Computed values

1. SnAsTe3, Pb replacing As in a sheet, 1 out of 7: GGA-PBEsol substitution energy E_sub -0.37 eV
2. La2BiO2 (I4/mmm), S substituting for O, 1 in 10: r²SCAN+D3(BJ) substitution energy E_sub 4.09 eV
3. hexagonal NaFeH3 (#194), Li replacing Fe, 1 out of 6: r2SCAN meta-GGA (remark: doubtful: the cells may differ in a second way, such as a distortion that only some of them made, so their differences needn't come from the stated change) substitution energy E_sub -2.40 eV
4. Na2CdSnCl6 (R3), I substituting for Cl (site 1 of 2), 1 in 24: DFT-LDA (remark: doubtful: it includes the strain energy of another functional's geometry) substitution energy E_sub 0.83 eV